Simulation summary

Compound, Space group, Functional, Remark, Result
tin(II) carbonate, "Pnma, #62", DFT-r2SCAN, -, energy above hull 194 meV/atom; cohesive energy 5.22 eV/atom; density 4.20 g/cm³; formation energy with spin-orbit coupling -1.330 eV/atom
NiRh2Sn4, "C2/m, #12", DFT-r2SCAN, -, wavelength (dip in reflectance) 400 nm; reflectance (dip in reflectance) 49 %
Fr5PuO6, "C2/m, #12", r2SCAN+rVV10, -, "sizes of spin moments (with spin-orbit coupling, Pu) 1.10 μB; net spin moment (with spin-orbit coupling) 0.96 μB per formula unit"
Cu2ZnInSe4, "I-42m, #121", DFT-r2SCAN, "metallic, and in good metals electrons carry most of the heat", bulk over shear modulus 3.05; longitudinal sound speed 4.08 km/s; transverse sound speed 1.95 km/s; mean sound speed 2.19 km/s; Debye temperature 230 K; minimum lattice thermal conductivity 0.55 W/(m K)
Zn2GaAl5, Cmcm, DFT-r2SCAN, -, colour CIELAB (L*) 91; colour CIELAB (a*) -2; colour CIELAB (b*) -4; colour CIELAB (C*) 4
Na2Tl2MnO6, "C2/m, #12", r2SCAN + SOC, -, magnetic anisotropy constant 0.11 MJ/m³; magnetic anisotropy energy 0.098 meV per magnetic atom
Ca4AuBi2, "R-3m, #166", r2SCAN+rVV10, -, states at Fermi level with spin-orbit coupling 0.61 per eV per atom
PtCu2Sn4, "R-3m, #166", DFT-r2SCAN, -, wavelength (dip in reflectance) 580 nm; reflectance (dip in reflectance) 64 %
Sc2ZrN3, "P-3m1, #164", DFT-r2SCAN, -, interband ε2 (3 eV) 3.0; interband ε2 (5 eV) 6.2
In3Te, "P6_3/mmc, #194", r2SCAN+rVV10, -, reflectance (450 nm) 69 %; reflectance (550 nm) 69 %; reflectance (633 nm) 69 %; reflectance (650 nm) 69 %
RbZn4Sb3O12, "R3, #146", DFT-HSE06, -, calculated band gap 3.65 eV
spinel CdSc2Se4, -, r2SCAN+rVV10, -, field gradient's asymmetry (Se) 0.00
Cs3La2AcS6, C2/m, r2SCAN+rVV10, -, "electrons per atom (filled shells, Cs 5p) 6.0; band centre from the valence band top (filled shells, Cs 5p) -7.48 eV; electrons per atom (filled shells, La 5d) 1.7; electrons per atom (filled shells, La 4f) 0.2; band centre from the valence band top (filled shells, La 4f) -0.44 eV; electrons per atom (filled shells, Ac 6d) 1.8"
La3Zn8, "Immm, #71", DFT-r2SCAN, -, log moment slope with log volume -0.37; hydrostatic bulk modulus 64.7 GPa
RbAgHfTeSeS, P21/m, r2SCAN+rVV10, -, "band centre from the Fermi level (filled shells, S 3p) -4.24 eV"
SmMgPd, P-62m, DFT-r2SCAN, -, mean Bader charge (Sm) 1.34 e; mean Bader charge (Mg) 1.30 e; mean Bader charge (Pd) -2.64 e
CuNbO3, "Pnma, #62", r2SCAN shifted to the HSE06 gap, -, refractive index at 589 nm (along a) 2.91; refractive index at 589 nm (along b) 3.64; refractive index at 589 nm (along c) 3.44
ordered BaMgGe0.5Si0.5, "P-6m2, #187", DFT-r2SCAN, -, mean Bader charge (Ba) 1.22 e; mean Bader charge (Mg) 1.35 e; mean Bader charge (Ge) -2.55 e; mean Bader charge (Si) -2.58 e
LaPdAuAl2, "P4/nmm, #129", DFT-r2SCAN, -, width of hyperbolic range 0.00 eV; mean interband ε2 from 800 to 2500 nm 43
Rb2SrCd2S4, "C2/m, #12", DFT-HSE06, -, calculated least direct gap 2.74 eV; calculated band gap with spin-orbit coupling 2.73 eV
Y4GaCBi, "Cmcm, #63", DFT-r2SCAN, -, interband ε2 (3 eV) 12; interband ε2 (5 eV) 8.5
CuAu2F6, "C2/c, #15", DFT-r2SCAN, -, "electrons per atom (filled shells, Cu 3d) 9.1; band centre from the valence band top (filled shells, Cu 3d) -2.16 eV; electrons per atom (filled shells, Au 5d) 9.0; band centre from the valence band top (filled shells, Au 5d) -2.75 eV; electrons per atom (filled shells, F 2p) 5.6; band centre from the valence band top (filled shells, F 2p) -3.77 eV"
Er6MnTe2, P-62m, r2SCAN+rVV10, -, field gradient Vzz (Mn) 2.38 ×10²¹ V/m²; field gradient's asymmetry (Mn) 0.00; quadrupole coupling size (Mn) 19.0 MHz; highest NQR line (Mn) 5.69 MHz; field gradient Vzz (Te) -4.54 ×10²¹ V/m²; field gradient's asymmetry (Te) 0.00
Sm2Zn(SO4)2(TeO3)2, P-1, DFT-r2SCAN, -, elastic constant (C24) -1.4 GPa; elastic constant (C25) -9.3 GPa; elastic constant (C26) -0.4 GPa; elastic constant (C34) 9.2 GPa; elastic constant (C35) -2.0 GPa; elastic constant (C36) 12.1 GPa
Ti2TaAlC2, "P6_3/mmc, #194", DFT-r2SCAN, -, field gradient Vzz (Ti) 2.25 ×10²¹ V/m²; field gradient's asymmetry (Ti) 0.00; quadrupole coupling size (Ti) 13.5 MHz; highest NQR line (Ti) 2.88 MHz; field gradient Vzz (Ta) -5.60 ×10²¹ V/m²; field gradient's asymmetry (Ta) 0.00
NaCeTeSe, "R3m, #160", r2SCAN+rVV10, -, electron density of states mass 22 m_e; effective density of conduction states at 300 K 2.5e+21 per cm³; distance to the next conduction band of its spin 0.00 eV; hole density of states mass 28 m_e; effective density of valence states at 300 K 3.8e+21 per cm³; distance to the next valence band of its spin 0.96 eV
PdBiSb, F-43m, r2SCAN+rVV10, -, interband ε2 (0.5 eV) 165; interband ε2 (0.75 eV) 121; interband ε2 (1 eV) 83; interband ε2 (1.25 eV) 39; interband ε2 (1.5 eV) 29; interband ε2 (2 eV) 21
ZrCoRuSi2, "I-4m2, #119", DFT-r2SCAN, -, wavelength (dip in reflectance) 390 nm; reflectance (dip in reflectance) 40 %
CaAl2F8, C2/c, DFT-r2SCAN, -, "electrons per atom (filled shells, Al 3p) 0.5; band centre from the valence band top (filled shells, Al 3p) -3.27 eV; electrons per atom (filled shells, F 2p) 5.7; band centre from the valence band top (filled shells, F 2p) -1.85 eV"
C6H10N6O4, "P-1, #2", r2SCAN+rVV10, -, electron effective mass 6.10 electron masses
CoNi3, "I4/mmm, #139", DFT-r2SCAN, -, interband ε2 (0.5 eV) 53; interband ε2 (0.75 eV) 54; interband ε2 (1 eV) 32; interband ε2 (1.25 eV) 28; interband ε2 (1.5 eV) 28; interband ε2 (2 eV) 25
Na2CrSbTe4, "P2/m, #10", r2SCAN+rVV10, -, magnetisation 0.15 T